Al₄SbAs₃ (space group Pm3̄m); LDA (remark: doubtful: the cell and its end members may not have kept one structure); ΔE_mix vs. Fm3̄m AlAs and Fm3̄m AlSb 54.66 meV per atom